Calculated properties

[mTASK] CrVO4-type AlPO4, neutral missing phosphorus atom (v_P), 48 atoms per supercell: net μ_spin per cell = 5 μB, maximum local spin moment = 1.238 μB
[r2SCAN+rVV10] Ba1 F12 Rh2 (space group P-1, no. 2), neutral missing fluorine atom (v_F) (site 1 of 6), 30 atoms per supercell: net μ_spin per cell = 7 μB, maximum local spin moment = 1.044 μB
[r²SCAN] ilmenite-type ZnTiO3 (space group R-3), As substituting for Ti, 1 in 8: net μ_spin per cell = 1 μB, maximum local spin moment = 0.181 μB
[r²SCAN] Ge1 O6 Sn2 Zn1 (space group R3, no. 146), copper at the zinc position (Cu_Zn), on 1 of 4 sublattice sites: net μ_spin per cell = 1 μB, maximum local spin moment = 0.241 μB
[GGA-PBEsol] KTaO3 (space group Pm-3m), Rh substituting for Ta, 1 in 8: net μ_spin per cell = 2 μB, maximum local spin moment = 0.766 μB
[optB88-vdW] Mo2 Nb2 O11 (space group R-3m, no. 166), tantalum at the molybdenum position (Ta_Mo), on 1 of 4 sublattice sites: net μ_spin per cell = 1 μB, maximum local spin moment = 0.431 μB
[GGA-PBEsol] Br6 Mn1 Na2 Pb1 (space group R3, no. 146), neutral missing bromine atom (v_Br) (site 1 of 2), 30 atoms per supercell: net μ_spin per cell = 14 μB, maximum local spin moment = 4.436 μB
[r2SCAN+D3(BJ)] TeBr4 (space group C2/c), neutral Br vacancy (2-fold site), 30-atom cell: net μ_spin per cell = 1 μB, maximum local spin moment = 0.314 μB
[GGA-PBEsol] tetragonal HfO2, vanadium at the hafnium position, x_V = 12.5%: net μ_spin per cell = 1 μB, maximum local spin moment = 0.805 μB
[optB88-vdW] rhombohedral LaAlO3 (space group R-3c, no. 167), sodium at the aluminum position (Na_Al), on 1 of 8 sublattice sites: net μ_spin per cell = 1.911 μB, maximum local spin moment = 0.103 μB
[r²SCAN] K2 Pt1 Te2 (space group C2/m, no. 12), phosphorus at the tellurium position (P_Te), on 1 of 14 sublattice sites: net μ_spin per cell = 1 μB, maximum local spin moment = 0.295 μB
[mBJ] Al1 O4 V1 (space group P2/c, no. 13), neutral lithium interstitial (Li_i), 24 atoms per supercell: net μ_spin per cell = 1 μB, maximum local spin moment = 0.878 μB
[GGA-PBEsol] MgAl10O16 (space group R3m), N substituting for O (site 1 of 8), 1 in 16: net μ_spin per cell = 0.999 μB, maximum local spin moment = 0.402 μB
[optB88-vdW] Al2 Co1 Ir2 Ni1 Zr2 (space group P-4m2, no. 115), copper at the nickel position (Cu_Ni), on 1 of 4 sublattice sites (remark: doubtful): net μ_spin per cell = 4.435 μB
[DD-RSH-CAM] Al4 As3 Ga1 P2 (space group R3m, no. 160), neutral missing arsenic atom (v_As) (site 3 of 3), 70 atoms per supercell (remark: doubtful): net μ_spin per cell = 1 μB
[GGA-PBEsol] LiNbO3-type MgTiO3, iridium at the titanium position (Ir_Ti), x_Ir = 25%: net μ_spin per cell = 1 μB, maximum local spin moment = 0.464 μB
[GGA-PBEsol] zinc blende BeS, rhodium at the beryllium position (Rh_Be), on 1 of 27 sublattice sites: net μ_spin per cell = 3 μB, maximum local spin moment = 1.349 μB
[r2SCAN+D3(BJ)] S1 Se3 Si2 (space group Cm, no. 8), antimony at the silicon position (Sb_Si), x_Sb = 8.33%: net μ_spin per cell = 1 μB, maximum local spin moment = 0.205 μB
[r²SCAN] O2 Sc1 (space group C2/m, no. 12), arsenic at the oxygen position (As_O) (next to 4 Sc), on 1 of 16 sublattice sites: net μ_spin per cell = 1 μB, maximum local spin moment = 0.173 μB
[r²SCAN] In2 Li2 S1 Te3 (space group C2, no. 5), antimony at the tellurium position (Sb_Te) (site 1 of 2), on 1 of 12 sublattice sites: net μ_spin per cell = 1 μB, maximum local spin moment = 0.403 μB
[GAM] Cr3 Ga1 Mn2 S8 (space group R-3m, no. 166), copper at the manganese position (Cu_Mn), on 1 of 4 sublattice sites (remark: doubtful: the moment doesn't fit the electron count, so bands are partly filled on this k-mesh): net μ_spin per cell = 3.003 μB, maximum local spin moment = 4.295 μB
[r2SCAN+D4] Al4 N3 P1 (space group Cmc21, no. 36), neutral hydrogen interstitial (H_i), 48 atoms per supercell: net μ_spin per cell = 1 μB, maximum local spin moment = 0.196 μB
[AM05] D03 Cu3Al, chromium at the copper position (Cr_Cu) (next to 4 Al and 4 Cu), on 1 of 24 sublattice sites (remark: doubtful): net μ_spin per cell = 2.908 μB
[GGA-PBEsol] wolframite-type ScTaO4, niobium at the scandium position (Nb_Sc), on 1 of 4 sublattice sites: net μ_spin per cell = 2 μB, maximum local spin moment = 0.843 μB
[GGA-PBEsol] Cl17 P1 W6 (space group Imm2, no. 44), neutral missing chlorine atom (v_Cl) (site 3 of 8), 24 atoms per supercell (remark: doubtful): net μ_spin per cell = 0.495 μB, maximum local spin moment = 0.123 μB
[LDA] β-MgMoO4 (space group C2/m), Ti substituting for Mg (site 2 of 2), 1 in 4: net μ_spin per cell = 1.987 μB, maximum local spin moment = 0.640 μB
[r²SCAN] MgBa2B2O6 (space group R-3m, #166), Zn on the B site, 1/8 substitution: net μ_spin per cell = 1 μB, maximum local spin moment = 0.201 μB
[GGA-PBEsol] Ir2 Pt1 (space group I4/mmm, no. 139), nickel at the platinum position (Ni_Pt), on 1 of 9 sublattice sites (remark: doubtful): net μ_spin per cell = 0.797 μB
[HSE06+D3(BJ)] Pt4 S1 Se9 V1 (space group P3m1, no. 156), neutral missing platinum atom (Va_Pt) (site 3 of 4), 45 atoms per supercell (remark: doubtful: the run may have ended in a false, metastable or unconverged electronic or spin state): net μ_spin per cell = 2.277 μB
[LDA] Cd5HgS2Se4 (space group P3), Au substituting for Cd (next to 1 S and 3 Se), 1 in 15 (remark: doubtful): net μ_spin per cell = 0.500 μB, maximum local spin moment = 0.092 μB
[GGA-PBEsol] MoRuCoAl9 (space group R3), Ni substituting for Co, 1 in 4 (remark: doubtful): net μ_spin per cell = 3.557 μB
[GGA-PBEsol] Ca2 Cl2 Te1 (space group P-3m1, no. 164), antimony at the tellurium position (Sb_Te), on 1 of 6 sublattice sites (remark: doubtful: the moment doesn't fit the electron count, so bands are partly filled on this k-mesh): net μ_spin per cell = 0.556 μB, maximum local spin moment = 0.220 μB